With hybrid DFT (HSE06), we obtain for Ce incorporated on the Hf sublattice in zircon-type hafnium silicate (remark: not checked against measurements) a ZPL energy for hole capture by the -1 charge state of 3.89 eV, a relaxation energy for hole capture in charge state -1 of 0.99 eV, an average phonon energy for hole capture in charge state -1 of 89 meV, a lower bound on the HR factor for hole capture at charge -1 of 11.2, a classical nonradiative hole-trapping barrier (defect charge -1 before capture) of 2.11 eV and a vertical emission energy for radiative hole capture by the -1 state of 2.89 eV.

Calculations on the aqueous cleavage of the Si-O bond of Si(OSi(OH)3)F2-OSi(OH)3 (a cluster model of SiO2) by water (helped by H3PO4) (3 additional explicit H₂O, etchant at 1 mol L⁻¹, associative reaction path) with ωB97M-V/SMD//B3LYP-D4 (remark: this method missed its lab check) yield an IM3 adduct electronic energy (vs. free reactants) of -32.9 kJ mol⁻¹, an electronic energy change from the isolated reactants to the fourth TS (cleavage of the silicon–oxygen bond) of -34.5 kJ mol⁻¹ and a product complex (PC) electronic energy relative to infinitely separated reactants of -45.6 kJ mol⁻¹.

With LAK on r2SCAN geometries, we obtain for an O atom (bonded to 2 In, 1 Ga and 1 Zn; 3.77 Å from the defect) at an O vacancy with one H 2.9 Å away (charge -1; as H on metal; the missing O was bonded to 1 In, 1 Ga and 2 Zn; the metals nearest to the vacant site are Ga at 1.7 Å, In at 1.9 Å, Zn at 2.2 Å, Zn at 2.3 Å and In at 3.6 Å) in a-In–Ga–Zn–O with cation ratio In:Ga:Zn = 3:2:1 (remark: such values missed their lab check; a learned potential made the glass; it may ionize in a larger cell; metals trap two of the electrons, and in HSE06 such forms are almost never as stable as charge +1) a NQCC C_Q for ¹⁷O of -2.75 MHz.

With r2SCAN+rVV10, we obtain for the band of the twist of SiH2 bonded to two Ge (one mode per cell) at the reacting site before the step SiH2* → SiH* + H* (bridging neighbouring atoms of two dimers in one row (Ge and Ge)) on otherwise clean Si(001)-2×1, with its top layer of Ge (2.4 nm² cell) a vibrational frequency in the harmonic approximation of 577 cm^-1 and a harmonic freq. (deuterated, H → D) of 411 cm^-1.

With optB88-vdW//rev-vdW-DF2, we obtain for the reaction Ni(Me-amd)2* → Ni(Me-amd)* + Me-amd* on Ni/Si-terminated NiSi(111) precovered with 1.3 Me-amd per nm² (1.54 nm² cell, Me-amd: N,N'-dimethylacetamidinate) (remark: the same calculation in rev-vdW-DF2 missed its lab check on clean surfaces' barriers; the surface itself rearranges) an ETS − EIS, with the adsorbed reactant as initial state of 0.55 eV, an Ea,app (from the gas-phase reactant) of -3.87 eV and a transition-state destabilization relative to the clean surface, both energies referenced to the gas (positive = less stable) of 0.88 eV.

With PBEsol on r2SCAN geometries, we obtain for Li_i in amorphous W36Si14N50 (largest-void insertion with ionic relaxation, mean of the per-site values) (remark: the same calculation in r2SCAN missed its lab check; a learned potential made the glass; single hops understate the barrier to diffusion) an activation energy of the lowest-barrier elementary jump of 1.28 eV.

Calculations on the reaction Si3H8* → SiH3SiH2SiH2* + H* on Si-terminated Mo3Si(110) precovered with 3.0 CO per nm² (slab cell with a surface area of 1.35 nm²) with rev-vdW-DF2 (remark: this method missed its lab check on clean surfaces' barriers; it may split as it lands) yield an ETS − EIS, with the adsorbed reactant as initial state of 0.23 eV.

With HSE06 ΔSCF on r2SCAN geometries, we obtain for the nearest metal to an H on metal at interstitial H (charge -1) in amorphous In-Ga-Zn oxide (In:Ga:Zn = 1:3:6) (remark: not checked against measurements; a learned potential made the glass; without the cell's charged background, about 0.2 eV higher per unit of positive charge; some sites include a lasting rearrangement of the glass; most sites probably have a lower form) a Ga 2p BE shift vs. the defect-free film's Ga mean (average of 8 Ga sites) of -0.23 eV, a lowest Ga 2p binding energy shift among 8 Ga sites with respect to the Ga average in the defect-free film of -0.54 eV, a Ga 2p BE shift vs. the defect-free film's Ga mean (highest of 8 sites occupied by Ga) of 0.18 eV, a Zn 2p BE shift vs. the defect-free film's Zn mean (average of 23 Zn sites) of 0.09 eV, a lowest Zn 2p binding energy shift among 23 Zn sites with respect to the Zn average in the defect-free film of -0.33 eV and a Zn 2p BE shift vs. the defect-free film's Zn mean (highest of 23 sites occupied by Zn) of 0.76 eV.

With PBEsol ΔSCF on r2SCAN geometries, we obtain for a complex of N incorporated on the O sublattice and the Li interstitial in monoclinic hafnium oxide [P21/c, no. 14] (charge 0, on the O site with 4 Hf at 2.14 to 2.25 Å, atom: Li with 4 O at 1.82 to 2.15 Å, 1 N at 2.09 Å and 3 Hf at 2.40 to 2.81 Å, part of the defect) (remark: such values missed their lab check, which had only other elements) a Li 1s core-level binding energy shift relative to substitutional Li on the Hf site in charge state -3 of 0.47 eV.

Calculations on Ia-3 In2O3 with 4.8×10²⁰ F atoms/cm³ occupying 1.04% of the O positions (periodic charge-neutral doping, pristine r2SCAN lattice constants, SOC not included) with LAK on r2SCAN geometries (remark: not checked against measurements) yield a valence-band shift ΔEv relative to the undoped crystal, aligned at the host cores of -0.013 eV, a spectral weight retained by the valence band edge of 98 %, a F character of the VBM of 0.0 %, an EC(doped) − EC(undoped) with the host cores aligned of -0.038 eV, an unfolded weight at the conduction band edge Ec of 99 % and a proportion of the CBM wavefunction residing on F of 0.2 %.

Calculations on a complex of C incorporated on the O sublattice and the K interstitial in low quartz (silica) (charge 0, spin 1/2, about C1 symmetry, nucleus: Si with 3 O at 1.61 to 1.62 Å and 1 C at 1.82 Å, 1.82 Å from the atom with the most spin) with hybrid DFT (HSE06) (remark: the isotropic part lacks core polarization) yield a smallest-magnitude principal value of the ²⁹Si hyperfine tensor of 42.2 MHz, a ²⁹Si principal hyperfine coupling constant (intermediate in magnitude) of 44.9 MHz and a largest-magnitude principal component of A(²⁹Si) of 46.4 MHz.

Calculations on Os on Zr's site at the I2 stacking fault on (0001) in Zr [P63/mmc] with DFT (r2SCAN) (remark: not checked against measurements; a lower structure may be missing; may be too low, as whole planes slid) yield a segregation energy at the site closest to the fault plane (negative = bound) of 0.063 eV and an E_seg at the most stable site near the fault, negative for binding of -0.255 eV.

With DFT (r2SCAN), we obtain for C on N's site next to a vacancy of N in beta-Si3N4 [P63/m] (on the N site with 3 Si neighbours at a mean 1.73 Å and the N site with 3 Si neighbours at a mean 1.74 Å, net spin 1 μB at charge +1 and 0 μB at charge 0, in a metastable form at charge +1) (remark: one charge is never the lowest (negative U); this method missed its lab check) a (+1/0) CTL above the VBM of 0.50 eV and a donor ionization energy (+1/0) of 4.49 eV.

With HSE06 on r2SCAN+rVV10 geometries, we obtain for zinc blende AlN with Be on 25% of the cation sites and Sn on 25% of the cation sites (stress-free, one quasi-random Al24Be12Sn12N48 cell) (remark: not checked against measurements) a valence band offset relative to the wurtzite phase (anion-aligned) of -0.11 eV and a shift of the conduction band minimum from its wurtzite-phase value, referenced to the anions of -0.14 eV.

Calculations on a gain peak (mostly the less bonded S-H stretch of hydrogen-bonded SH2 bonded to Zn; the higher in wavenumber of 2 such) in the infrared difference spectrum (after less before, reacting groups only, field normal to the surface, 20 cm-1 line width) of the step S-H* + SiMe3(NMe2) → S-SiMe3* + HNMe2 on mixed adlayer of H2S, SH and H on sphalerite-structure ZnS(110), formed by adsorbing one molecule per top-layer Zn and dissociating a third of the molecules (1.2 nm² per periodic cell) with r2SCAN+rVV10 (remark: the product may have lower forms) yield a vibrational frequency in the harmonic approximation of 2500 cm^-1.

With binary-encounter-Bethe (BEB) theory on G0W0 levels//ωB97X-D3(BJ), we obtain for gaseous AlH2(NH3) (name: amminedihydridoaluminium) (remark: not checked against measurements) a total ionization cross section at an incident electron energy of 8 eV of 0.472 Å², a total ionization cross section at an incident electron energy of 10 eV of 1.08 Å², a total ionization cross section at an incident electron energy of 12 eV of 1.91 Å², a total ionization cross section at an incident electron energy of 15 eV of 3.24 Å², a total ionization cross section at an incident electron energy of 20 eV of 5.00 Å² and a total ionization cross section at an incident electron energy of 30 eV of 7.09 Å².